Simulation summary

interstitial H in amorphous In-Zn oxide (In:Zn = 1:5), 150-atom sample no. 2 by DD-PBE0 + transition-state theory with r2SCAN prefactors (remark: a learned potential made the glass; the activation energy is too high, to judge by measurements) => Arrhenius pre-exponential of the diffusivity as log10(D<sub>0</sub> in cm²/s), q = +1, T = 100–400 °C -1.0
O-vacancy defect in a-In-Ga-Zn-O of metal composition In:Ga:Zn = 5:1:6 (atomic), sample #3, 162 atoms by HSE06 + transition-state theory with r2SCAN prefactors (remark: a learned potential made the glass; not checked against measurements; corrected for the glass's own relaxation) => Arrhenius pre-exponential of the diffusivity as log10(D<sub>0</sub> in cm²/s), q = +2, T = 100–400 °C -2.3
interstitial H in amorphous Ga-Zn oxide (Ga:Zn = 1:1), 162-atom sample no. 1 by HSE06 (relaxed in HSE06) + transition-state theory with r2SCAN prefactors (remark: a learned potential made the glass; the activation energy is too high, to judge by measurements) => Arrhenius pre-exponential of the diffusivity as log10(D<sub>0</sub> in cm²/s), q = +1, T = 100–400 °C -0.8
vacant O site in amorphous In–Zn oxide (In:Zn = 2:1), sample #3, 168 atoms by DD-PBE0 + transition-state theory with r2SCAN prefactors (remark: a learned potential made the glass; not checked against measurements; corrected for the glass's own relaxation; a lower path may be missing) => Arrhenius pre-exponential of the diffusivity as log10(D<sub>0</sub> in cm²/s), q = +2, T = 100–400 °C -0.8
H interstitial defect in amorphous InGaZnO<sub>4</sub>, sample #1, 168 atoms by HISS + transition-state theory with r2SCAN prefactors (remark: a learned potential made the glass; the activation energy is too high, to judge by measurements) => Arrhenius pre-exponential of the diffusivity as log10(D<sub>0</sub> in cm²/s), q = +1, T = 100–400 °C 0.1